First-principles data

Task: estimate the r²SCAN result for the (001) surface of K2PbIn2O6 (space group Cmcm).
Answer: ionisation energy 2.6 eV

Q: What does r²SCAN give for the (21-1) surface of Zr3TiO8 (space group P-1)?
A: The ionisation energy is 7.0 eV.

Q: What does r²SCAN give for a CuGa7As6Te2(001) slab (space group P-4m2, No. 115)?
A: The ionisation energy is 5.2 eV.

Task: estimate the r²SCAN result for a chalcopyrite CuInS2(110) slab (space group I-42d, No. 122).
Answer: ionisation energy 5.2 eV
When CuInS2 (I-42d) is measured, the ionisation energy is 5.05 eV.

Task: estimate the r2SCAN+rVV10 result for a SiTeS(100) slab (space group P2_1/c, No. 14).
Answer: ionisation energy 5.8 eV

Q: What does r²SCAN give for an ordered Mg0.5Cd0.5Po(11-20) slab (space group R3m, No. 160)?
A: The ionisation energy is 5.3 eV.

Task: estimate the r²SCAN result for a Cu4O(AsO4)2(010) slab (space group P-1, No. 2).
Answer: ionisation energy 6.8 eV

Task: estimate the r²SCAN result for the (001) surface plane of Rb2Zn3S4 (rubidium zinc sulfide) (space group Ibam, No. 72).
Answer: ionisation energy 2.8 eV

Task: estimate the r²SCAN result for the (10-10) surface of 2H-CuAlO2 (space group P63/mmc).
Answer: ionisation energy 4.8 eV

Task: estimate the r2SCAN+rVV10 result for the (121) surface plane of PtSe (platinum selenide) (space group P4_2/m, No. 84).
Answer: ionisation energy 5.6 eV

Q: What does r²SCAN give for a Ca2SiN2(001) slab (space group P4_2/mbc, No. 135)?
A: The ionisation energy is 2.9 eV.

Q: What does r²SCAN give for the (111) surface plane of Y3ScO6 (yttrium scandium oxide) (space group Ia-3, No. 206)?
A: The ionisation energy is 5.7 eV.